{"compound": "tetragonal GeS2 (germanium disulfide)", "space_group": "P42/nmc", "system": "negative charge carriers (e⁻)", "method": "r²SCAN + spin-orbit coupling", "Seebeck coefficient at 300 K (doping 1e+18 per cm³) [μV/K]": -316, "Seebeck coefficient at 300 K (doping 1e+19 per cm³) [μV/K]": -139, "Seebeck coefficient at 300 K (doping 1e+20 per cm³) [μV/K]": -54, "Seebeck coefficient at 300 K (doping 1e+21 per cm³) [μV/K]": -56}
{"compound": "tetragonal Sr3CoON2", "space_group": "P4/mmm", "system": "T/K = 300", "method": "r2SCAN meta-GGA", "lattice thermal conductivity [W/(m K)]": 5.5, "isotopically pure lattice thermal conductivity [W/(m K)]": 5.6, "lattice thermal conductivity in 100 nm grains [W/(m K)]": 4.0, "lattice thermal diffusivity [mm²/s]": 2.8, "isochoric heat capacity [MJ/(m³ K)]": 1.99, "heat capacity weighted anharmonic linewidth percent of frequency": 3.1}
{"compound": "tetragonal Cs2MgH4", "space_group": "I4/mmm", "method": "r2SCAN meta-GGA", "vibrational free energy (50 K) [meV/atom]": 90, "vibrational free energy (100 K) [meV/atom]": 86, "vibrational free energy (200 K) [meV/atom]": 73, "vibrational free energy (298 K) [meV/atom]": 53, "vibrational free energy (600 K) [meV/atom]": -37, "vibrational free energy (1000 K) [meV/atom]": -208}
{"compound": "antiperovskite Sc3AlC", "space_group": "Pm-3m", "system": "negative charge carriers (e⁻)", "method": "HSE06 + spin-orbit coupling", "Seebeck coefficient at 300 K (doping 1e+18 per cm³) [μV/K]": -30, "Seebeck coefficient at 300 K (doping 1e+19 per cm³) [μV/K]": -31, "Seebeck coefficient at 300 K (doping 1e+20 per cm³) [μV/K]": -35, "Seebeck coefficient at 300 K (doping 1e+21 per cm³) [μV/K]": -21}
{"compound": "orthorhombic SrScO(BO3)", "space_group": "Pnma", "method": "r2SCAN meta-GGA", "static permittivity": 12.2}
{"compound": "hexagonal CoMn3O8", "space_group": "P63mc", "method": "r²SCAN+U", "rms displacement along one axis at 298 K (Co) [Å]": 0.053, "rms displacement along one axis at 298 K (Mn) [Å]": 0.055, "rms displacement along one axis at 298 K (O) [Å]": 0.066}
{"compound": "perovskite CaZrS3", "space_group": "Pnma", "method": "r2SCAN meta-GGA", "highest phonon frequency [cm-1]": 405, "mean phonon frequency [cm-1]": 196, "Debye temperature of the mean phonon frequency [K]": 375, "widest phonon gap [cm-1]": 69, "zero point energy [meV/atom]": 36.4, "isochoric specific heat at 298 K [J/(g K)]": 0.503}
{"compound": "Mg2SnSiAs4", "space_group": "I-4", "method": "r²SCAN+rVV10 and r²SCAN", "strongest Raman line [cm-1]": 184, "strongest Raman line percent of area": 29, "strongest Raman line efficiency [×10⁻⁹ per cm per sr]": 2200, "total Raman efficiency [×10⁻⁹ per cm per sr]": 7700, "mean electronic permittivity": 9.17}
{"compound": "trigonal Ca10(AsO4)6Se", "space_group": "P-3", "method": "r2SCAN meta-GGA", "rms displacement along one axis at 0 K (Ca) [Å]": 0.051, "rms displacement along one axis at 0 K (As) [Å]": 0.036, "rms displacement along one axis at 0 K (O) [Å]": 0.063, "rms displacement along one axis at 0 K (Se) [Å]": 0.046}
{"compound": "orthorhombic LaO(O2)", "space_group": "Cmcm", "method": "r²SCAN and PBEsol", "highest polar longitudinal frequency [cm-1]": 1029}
{"compound": "rhombohedral NiSnF6", "space_group": "R-3", "system": "T/K = 300", "method": "r²SCAN+U", "frequency below which heat is carried in 100 nm grains (50%) [cm-1]": 73, "frequency below which heat is carried in 100 nm grains (90%) [cm-1]": 167}
{"compound": "tetragonal Pt2RhSn", "space_group": "P4/mmm", "method": "r2SCAN meta-GGA", "resistivity at 300 K (a) [μΩ cm]": 49, "resistivity at 300 K (c) [μΩ cm]": 38}